Calculated properties

| Compound | Symmetry | Case | Theory | Remark | Result |
|---|---|---|---|---|---|
| 14H-SiC | P3m1 | +1.5% biaxial strain in the (10-10) plane, other dimensions held | r²SCAN | doubtful | energy relative to the unstrained structure 8.341 meV atom⁻¹ |
| Co<sub>6</sub>Ge<sub>5</sub>SiTi | P6mm, #183 | ε_[0001] = +1.5%, uniaxial | MACE-MPA-0 (machine-learned potential) | - | energy relative to the unstrained structure 2.915 meV atom⁻¹; uniaxial stress (tension positive) 4.748 GPa |
| ordered Sn<sub>0.875</sub>Si<sub>0.125</sub> | P3m1, #156 | (0001)-plane biaxial strain: +1.5%, cell clamped out of plane | r²SCAN | - | energy relative to the unstrained structure 5.096 meV atom⁻¹; half-trace of the in-plane stress tensor (compression negative) 1.544 GPa |
| Hf3Nb3CrN7 | Cm | +0.75% biaxial strain in the (010) plane | SevenNet-0 (machine-learned potential) | - | energy relative to the unstrained structure 1.466 meV atom⁻¹; half-trace of the in-plane stress tensor (compression negative) 2.817 GPa |